First-principles data

- GeHf4C4Sn (I-4), same cell size and shape as GeTa4C4Sn: GGA-PBEsol calculated min. direct gap 0.402 eV
- La2GeBr2 (R-3m): DD-r2SCANH calculated min. direct gap 1.115 eV
- Ba2HfS4 (Pbam): HSE calculated min. direct gap 2.402 eV
- Cs2Cu2HfTe4 (C222): HSE calculated min. direct gap 2.162 eV, median photon energy of the optical transitions 5.404 eV
- Pb4SnS4Te (R3m): GGA-PBEsol (remark: doubtful: the gap is so narrow that the bands may be crossed or inverted) calculated min. direct gap 0.134 eV
- Pb2NbN3 (C2/c): HSE calculated min. direct gap 2.109 eV
- Cs2NaScCl6 double perovskite, (001) biaxial strain, ε = +1%: HSE calculated min. direct gap 5.553 eV, energy difference ΔE with respect to the unstrained lattice 0.736 meV atom⁻¹, mean biaxial stress (tension positive) 0.379 GPa
- Na6AsPS8 (Pm), [001] axis strained uniaxially by +2%: r²SCAN calculated min. direct gap 2.548 eV
- Cs2CeI6 (P-3m1): HSE calculated min. direct gap 2.015 eV, C11 15.93 GPa, C12 5.78 GPa, C13 0.48 GPa, C33 4.79 GPa, C44 0.03 GPa
- cubic spinel CdIn2O4, 8 GPa: DD-r2SCANH calculated min. direct gap 3.524 eV
- C22H10Cl4N2 (P-1), 1 GPa: HSE06+D3(BJ) calculated min. direct gap 2.054 eV
- Ge2ZrTiO6 (Pm): HSE calculated min. direct gap 3.867 eV